Rb2NbCl5F (I4mm, no. 107)
functional: r2SCAN+rVV10
electrons per atom (filled shells, Rb 4p): 6.0
band centre from the valence band top (filled shells, Rb 4p): -10.80 eV
electrons per atom (filled shells, Nb 4d): 3.0
band centre from the valence band top (filled shells, Nb 4d): -4.13 eV
electrons per atom (filled shells, Cl 3p): 5.5
band centre from the valence band top (filled shells, Cl 3p): -3.65 eV

LiSm2FeO6 (R-3, no. 148)
functional: hybrid DFT (HSE06)
remark: 4f levels left out
theoretical band gap: 2.65 eV

Cs3US4 (Cmmm, no. 65)
functional: r2SCAN+rVV10
mean Bader basin volume (Cs): 39.4 Å³
mean Bader basin volume (U): 19.4 Å³
mean Bader basin volume (S): 34.2 Å³

CsNa2Ca2F7 (I4/mmm, no. 139)
functional: DFT (r2SCAN)
electrons per atom (filled shells, Cs 5p): 5.9
band centre from the valence band top (filled shells, Cs 5p): -4.65 eV
electrons per atom (filled shells, F 2p): 5.8
band centre from the valence band top (filled shells, F 2p): -0.85 eV

CuSeO4·H2O (P-1, no. 2)
functional: DFT (r2SCAN)
elastic constant (C24): -28.2 GPa
elastic constant (C25): -8.2 GPa
elastic constant (C26): 12.3 GPa
elastic constant (C34): -20.3 GPa
elastic constant (C35): -1.3 GPa
elastic constant (C36): -0.2 GPa

O3-lithium iron(III) oxide
functional: r2SCAN + spin-orbit coupling
magnetic anisotropy constant: -1.57 MJ/m³
magnetic anisotropy energy: -0.36 meV per magnetic atom

BaPb2Ti2O7 (R32)
functional: r2SCAN shifted to the HSE06 gap + spin-orbit coupling
onset of direct absorption at 1 per μm: 4.52 eV
theoretical onset above band gap: 0.43 eV
onset of direct absorption at 10 per μm: 4.63 eV
direct absorption at 589 nm: 0.00 per μm
efficiency of an ideal solar cell 0.5 μm thick by direct absorption: 0.0 %

TlSr2CoO5 (Cmc21)
functional: r2SCAN+U
electron mass (along b): 0.45 m_e
electron mass (along a): 0.61 m_e
electron mass (along c): 0.99 m_e

EuCd2P2 (P-3m1, no. 164)
functional: DFT (r2SCAN)
bulk modulus: 61 GPa

C3H6F3O3SSe2 (P-1, no. 2)
functional: r2SCAN+rVV10
electrons per atom (filled shells, Se 4p): 3.6
band centre from the valence band top (filled shells, Se 4p): -2.82 eV
electrons per atom (filled shells, S 3p): 1.4
band centre from the valence band top (filled shells, S 3p): -6.35 eV
electrons per atom (filled shells, F 2p): 5.1
band centre from the valence band top (filled shells, F 2p): -6.16 eV

CsRuH2Cl8 (C2/m, no. 12)
functional: r2SCAN+rVV10
electron mass (along a): 1.8 m_e
electron mass (along b): 4.3 m_e

SrYBr5 (P21/m)
functional: hybrid DFT (HSE06)
theoretical least direct gap: 4.17 eV
theoretical band gap with spin-orbit coupling: 4.06 eV

Ca3CuAl3 (C2/m, no. 12)
functional: DFT (r2SCAN)
field gradient Vzz (Cu): -1.94 ×10²¹ V/m²
field gradient's asymmetry (Cu): 0.11
quadrupole coupling size (Cu): 10.3 MHz
highest NQR line (Cu): 5.17 MHz

Mn2O(PO4) (C2/c)
functional: r2SCAN+U
electron density of states mass: 6.0 m_e
effective density of conduction states at 300 K: 3.7e+20 per cm³
distance to the next conduction band of its spin: 0.19 eV
hole mass: 13 m_e
hole density of states mass: 12 m_e
effective density of valence states at 300 K: 1.1e+21 per cm³

Cs2LiAcCl6 (Fm-3m, no. 225)
functional: r2SCAN+rVV10
electrons per atom (filled shells, Cs 5p): 6.0
band centre from the valence band top (filled shells, Cs 5p): -6.00 eV
electrons per atom (filled shells, Ac 6d): 1.7
electrons per atom (filled shells, Ac 5f): 0.5
band centre from the valence band top (filled shells, Ac 5f): -0.94 eV
electrons per atom (filled shells, Cl 3p): 5.6

Mg3BeAl8O16 (P63mc, no. 186)
functional: DFT (r2SCAN)
formation energy: -3.23 eV per atom

Sr6Au(CN2)2N3 (P21212, no. 18)
functional: r2SCAN shifted to the HSE06 gap
refractive index at 589 nm (along a): 2.77
refractive index at 589 nm (along b): 2.25
refractive index at 589 nm (along c): 2.26

Y2BeO4 (Pnma, no. 62)
functional: DFT (r2SCAN)
electrons per atom (filled shells, Y 4d): 1.2
band centre from the valence band top (filled shells, Y 4d): -2.19 eV
electrons per atom (filled shells, O 2p): 5.0
band centre from the valence band top (filled shells, O 2p): -1.69 eV

BaGdCuTeSe2 (Cmcm, no. 63)
functional: r2SCAN+rVV10
formation energy: -1.68 eV per atom

K3Sm3HfS8 (R-3m, no. 166)
functional: r2SCAN+rVV10 shifted to the HSE06 gap
refractive index at 589 nm (across c): 2.41
refractive index at 589 nm (along c): 2.19

Sr2Pt2Zn (Immm)
functional: DFT (r2SCAN)
states at the Fermi level per eV per atom of its element (Sr 4d): 0.44
states at the Fermi level per eV per atom of its element (Pt 5d): 0.16
states at the Fermi level per eV per atom of its element (Zn 3d): 0.009

MgTaMoO6 (P42nm, no. 102)
functional: r2SCAN+U
bulk over shear modulus: 1.99
longitudinal sound speed: 7.05 km/s
transverse sound speed: 3.87 km/s
mean sound speed: 4.32 km/s
Debye temperature: 574 K
minimum lattice thermal conductivity: 1.6 W/(m K)

SrNi2V2O8 (I41cd, no. 110)
functional: r2SCAN+U
quadrupole coupling size (Ni): 8.12 MHz
highest NQR line (Ni): 4.10 MHz
field gradient Vzz (V): -1.63 ×10²¹ V/m²
field gradient's asymmetry (V): 0.48
quadrupole coupling size (V): 2.05 MHz
highest NQR line (V): 0.429 MHz

ScTiPt2 (Pmma, no. 51)
functional: DFT (r2SCAN)
plasma frequency: 3.95 eV
rms Fermi velocity: 4.21 ×10⁵ m/s
resistivity times mean free path: 14.7 ×10⁻¹⁶ Ω m²
lowest plasma frequency: 3.11 eV
highest plasma frequency: 4.37 eV
resistivity times mean free path along best axis: 11.6 ×10⁻¹⁶ Ω m²